Simulation summary

[r²SCAN] Ge3N4 (P31c, trigonal), substitutional Zn impurity at the Ge site (site 1 of 2), 1 in 12: lattice constant a = 8.257 Å, lattice constant c = 5.975 Å, mean distance from the doped site to its 4 nearest neighbours = 1.938 Å, change in volume per atom = 1.557 %
[r²SCAN] SrPtAl3 (Fmm2): volume = 20.8 Å³/atom
[HISS] K2HgTe2 (010) surface (C2/m, monoclinic), 3.5 Å film (remark: doubtful: it includes the strain energy of another functional's geometry): surface energy = 0.12 J/m2
[HSE] Ca5Ag4Zn, (101)-oriented film, about 7 Å thick ({510} on the underlying cubic axes), with Au for the outermost Ag: density of states within about 0.2 eV of the Fermi level = 0.452 states/eV per atom
[rVV10] ZrSnS2Se2 (C2/m), sheet, 1 layer: calculated band gap = 0.00 eV
[rev-vdW-DF2] LaFI2 (P63/mmc, hexagonal), two-dimensional (2D) nanosheet, 4 layers: electron affinity = 4.01 eV
[GGA-PBEsol] BaMo3Se3 (0001) surface (P63/m, hexagonal), 11.2 Å film: surface energy = 0.99 J/m2
[PET-OMat-S (machine-learned potential)] CaPtP (P213): volume = 20.4 Å³/atom
[HSE] Ca3InO (Pm-3m), Cd substituting for Ca, 1 in 21: density of states within about 0.4 eV of the Fermi level = 0.322 states/eV per atom
[HSE12] In3GaNAs3 (P1, triclinic): density of states within about 0.4 eV of the Fermi level = 0.040 states/eV per atom
[GGA-PBEsol] ordered Zr4PtIn1.5Ga1.5 (I4/mmm, tetragonal): calculated band gap = 0.00 eV
[GGA-PBEsol] zinc-blende InSb (F-43m), Zr substituting for In, 1 in 16 (remark: doubtful): substitution energy = 0.85 eV
[r²SCAN+SOC] Sc3Cu4Sn2 (P31m, trigonal), neutral Sn-on-Sc antisite, 27-atom cell, from the pure elements (remark: doubtful: it includes the strain energy of another functional's geometry): formation energy = 2.28 eV
[r²SCAN+D3(BJ)] Hf2Ti2SnS10 (C2/m) (remark: doubtful): hole mass (harmonic mean over directions) = 0.740 m_e
[r²SCAN] Mg3Pb3P2TeO14 (P321, trigonal), substitutional N impurity at the O site (site 3 of 3), 1 in 28: net spin moment of the cell = 1 μB, largest spin moment on one atom = 0.555 μB
[SCAN+rVV10] Sc6Te2Se (C2/m, monoclinic): density of states within about 0.2 eV of the Fermi level = 0.715 states/eV per atom
[GGA-PBEsol] KAg2PSe4 (I-42m): formation energy = -0.35 eV/atom
[r²SCAN] ordered Ca3Si0.5Ge0.5N3 (R3, rhombohedral): bulk modulus = 87 GPa
[r²SCAN+D3(BJ)] RuI3 (P-31m), neutral I-on-Ru antisite, 24-atom cell: mean outward shift of the defect site's first shell of neighbours = 0.384 Å, largest shift of a host atom = 0.639 Å
[MACE-MPA-0 (machine-learned potential)] Ba2Sc2Sb2P (I4/mmm): elastic constant C44 = 15.50 GPa, Poisson's ratio (Hill average) = 0.240, longitudinal speed of sound in a polycrystal = 3.878 km/s, transverse speed of sound in a polycrystal = 2.269 km/s, elastic Debye temperature = 236.3 K
[HSE] ordered In0.5Al0.5N (010) surface (Pna21, orthorhombic), 13.3 Å film: calculated band gap = 2.51 eV [experiment: In0.5Al0.5N (alloy, wurtzite, P63mc): optical gap = 2.56 eV (film, sputtered on sapphire, degenerate n-type 10^20-10^21 cm-3, Burstein-Moss shifted)]
[HSE] Nb2Sn3 (001) surface (Cmce, orthorhombic), 10.6 Å film: calculated band gap = 0.00 eV
[MS-B86bl] ScAu5 (P-62m, hexagonal), substitutional Cd impurity at the Au site (next to 10 Au and 2 Sc), 1 in 30 (remark: doubtful: it includes the strain energy of another functional's geometry): substitution energy = -0.25 eV
[HSE] TaWGe (10-10) surface (P-62m, hexagonal), 12.2 Å film: work function = 4.62 eV
[r²SCAN] tetragonal perovskite SrNbO3 (100) surface (I4/mcm, tetragonal), 8.5 Å film: density of states within about 0.2 eV of the Fermi level = 0.387 states/eV per atom
[HSE06+D3(BJ)] ZrSnSSe3 (Pmn21, orthorhombic), two-dimensional (2D) nanosheet, 1 layer (remark: doubtful: this k-mesh is coarse for a metal): electron affinity = 5.95 eV
[SevenNet-l3i5 (machine-learned potential)] Mg2Pt9Ag (P4/mmm, tetragonal), substitutional Au impurity at the Mg site, 1 in 8: substitution energy = 2.66 eV
[GGA-PBEsol] SrCa2Mg3O6 (C2/m, monoclinic): calculated band gap = 3.84 eV
[r²SCAN] Ca2AuGa (010) surface (Amm2, orthorhombic), 8.2 Å film: work function = 3.06 eV
[HSE] ordered Ta0.375Nb0.625P (P1, triclinic): calculated gap between filled and empty levels = 0.037 eV
[HSE] YZnPS, substitutional As impurity at the S site in a sheet, 1 in 8 (remark: doubtful): ionization potential = 6.36 eV
[HSEsol] SrYAgSe3 (100) surface (P21/m, monoclinic), 8.0 Å film: electron affinity = 3.91 eV